Simulation summary

pair of neutral P and Ag atoms in vacuum, lowest-energy state found, zero impact parameter, as a function of c.m. collision energy by scalar-relativistic r2SCAN (remark: not checked against measurements) -> distance of closest approach (at 1000 eV) 0.546 Å, distance of closest approach (at 3000 eV) 0.3722 Å
an isolated pair of neutral Ga and Ru atoms, lowest electronic state found, spin-unrestricted by scalar-relativistic Hartree-Fock (remark: unlike r2SCAN's) -> net number of unpaired spins (1.4 Å apart) 3, net number of unpaired spins (1.5 Å apart) 3, net number of unpaired spins (1.6 Å apart) 3, net number of unpaired spins (1.8 Å apart) 3, net number of unpaired spins (2 Å apart) 3
amorphous SiO2 with 4.1 OH per nm², reaction O-H* + Hf(MeCp)2Me(OMe) → O-Hf(MeCp)2(OMe)* + CH4 (Hf(MeCp)2Me(OMe) = methoxo(methyl)bis(methylcyclopentadienyl)hafnium) at a full inhibitor layer of (dimethylamino)trimethylsilane (bound by SiMe3(NMe2) + H* → SiC3H9* + C2H7N; 2.8 per nm²), less one molecule per cell,, 1.45 nm² cell by r2SCAN+rVV10 (remark: not checked against measurements; one patch of a glass that a learned potential made; the slab has a lower form) -> transition-state energy (relative to the separated reactants) 0.32 eV, activation barrier (from the adsorbed state) 1.31 eV, shift of the transition-state energy by the inhibitor (inhibited less uninhibited surface, each at its best site) 1.05 eV, reaction energy (from the separated reactants to the adsorbed products) -1.89 eV, reaction energy (from the separated reactants to the separated products) -1.76 eV
cubic RuSi in Pm-3m, ruthenium self-interstitial (Ru_i) by RPBE (remark: the same calculation in r2SCAN missed its lab check on diffusion in compounds; a lower path may exist) -> migration barrier 0.59 eV, activation energy of diffusion, formation plus migration (stoichiometric crystal at 300 °C) 8.03 eV
CH3CH(CH3)NH2 adsorbed on Rh(111) by RPBE//rev-vdW-DF2 (remark: the same calculation in rev-vdW-DF2 missed its lab check on binding energies) -> harmonic free energy of adsorption at 10 Pa (200 °C) 0.82 eV, harmonic free energy of adsorption at 10 Pa (300 °C) 1.08 eV, harmonic free energy of adsorption at 10 Pa (400 °C) 1.33 eV
step in which adsorbed Al(CH3)3Cl and adsorbed Rh(PF3)2 react to give adsorbed Rh(CH3)(PF3)2 and adsorbed Al(CH3)2Cl on Al/Rh-terminated RhAl(110) by r2SCAN+rVV10//rev-vdW-DF2 (remark: the same calculation in rev-vdW-DF2 missed its lab check; a pose with a barely broken bond is lower; only an estimate, as no saddle converged; further bonds break past the saddle) -> activation barrier from the separately adsorbed reactants 1.36 eV
GaN(10-10), with one NH2 on each top Ga and one H on each top N, etch step *Ga + *NH2 + HBr(g) → *Ga-Br + NH3(g) (HBr turning NH2 into NH3), 0.99 nm² cell by r2SCAN+rVV10 -> calculated gap of the thin slab with its surface states (before the step) 2.56 eV, calculated gap of the thin slab with its surface states (after the step, with any gaseous product gone) 2.57 eV
Mo(110)-(2×1) with 0.5 ML of O in threefold hollow sites, surface Mo atom (bonded to H, O and 10 Mo, and to S of the adsorbate; 1.1 Å below the adsorbate-free surface's top heavy atom) beside reacted HexSH (split into C6H13S (on Mo) and H (on Mo)), at a coverage of 0.89/nm² by RPBE ΔSCF on r2SCAN+rVV10 geometries (remark: its lab check passed, but had no case like this; other products may be lower) -> core-level Mo 3d5/2 binding energy (from the Fermi level, calibrated to one measured line) 228.11 eV, core-level Mo 3d5/2 binding-energy shift (relative to the substrate's own line) 0.21 eV